Computed values

1. thermal ALD of Pt on Pt(111) from Pt(CH3)3Cp, then CH3CH2I, then H2, doses: 10 Pa for 2 s then 100 Pa for 10 s then 100 Pa for 10 s, with 5 s purges: a mean-field microkinetic model on rev-vdW-DF2 (worse than guessing on published processes) (remark: this model missed its lab check; the precursor already loosens a ligand as it lands; the model has no sink for the precursor's carbon, so any that stays limits growth; no growth of Pt, with solid C favoured; that may be false, as this functional puts deposition too far uphill; a gap in growth may be false, as a full layer can jam in the model) net growth per cycle of platinum at a deposition temperature of 200 °C 0.00 atoms/nm², net growth per cycle of platinum at a deposition temperature of 300 °C 0.012 atoms/nm²